First-principles data

TaMo$_{3}$ (space group Immm); DFT-PBEsol; density of states within about 0.2 eV of the Fermi level: 0.462 states/eV per atom; mean Fermi velocity: 7.590 10⁵ m/s; Drude plasma energy (mean over directions): 7.333 eV; resistivity times mean free path, ρλ (mean over directions): 8.280 10⁻¹⁶ Ω m²